[r2SCAN] Ca2La4Ni3N6 in Immm: formation energy with respect to competing phases = 43 meV per atom
[r2SCAN] CoOF in Pmn21: formation energy with respect to competing phases = 24 meV per atom
[r2SCAN] RuCu5O4 in P-1: formation energy with respect to competing phases = 49 meV per atom, DOS at E_F = 0.23 per eV per atom
[r2SCAN] rubidium auride in Fm-3m (remark: with spin-orbit coupling): formation energy with respect to competing phases = 101 meV per atom
[r2SCAN] AlB8 in Pm: formation energy with respect to competing phases = 21 meV per atom, energy of cohesion = 5.92 eV atom⁻¹, DOS at E_F = 0.07 per eV per atom
[r2SCAN] Mn2MgB4 in Immm: formation energy with respect to competing phases = 78 meV per atom, DOS at E_F = 0.30 per eV per atom
[r2SCAN] α-nickel sulphide in P6_3/mmc: formation energy with respect to competing phases = -24 meV per atom
[r2SCAN] Ga7B3 in C2/m: formation energy with respect to competing phases = 94 meV per atom, energy of cohesion = 3.75 eV atom⁻¹, DOS at E_F = 0.18 per eV per atom
[r²SCAN+U+rVV10] H3O2Fe2As4F25 in C2/m: formation energy with respect to competing phases = 38 meV per atom
[r²SCAN+rVV10] Pb2S in P4/nmm: formation energy with respect to competing phases = 17 meV per atom, energy of cohesion = 3.52 eV atom⁻¹, DOS at E_F = 0.19 per eV per atom
[r2SCAN] Co7Ge in Cmcm: formation energy with respect to competing phases = 62 meV per atom, DOS at E_F = 0.75 per eV per atom
[r2SCAN] MnAl3N4 in Cm: formation energy with respect to competing phases = 120 meV per atom, DOS at E_F = 0.17 per eV per atom
[r2SCAN] Ni12Ga7GeAs4 in P-6m2: formation energy with respect to competing phases = 47 meV per atom, energy of cohesion = 4.11 eV atom⁻¹, DOS at E_F = 0.45 per eV per atom
[r2SCAN] GaPtSi2 in C2/m: formation energy with respect to competing phases = 91 meV per atom, energy of cohesion = 4.80 eV atom⁻¹, DOS at E_F = 0.24 per eV per atom
[r2SCAN] CuBS2 in Pmc2_1: formation energy with respect to competing phases = 44 meV per atom
[r2SCAN] Be5BaP4 in P-1: formation energy with respect to competing phases = 35 meV per atom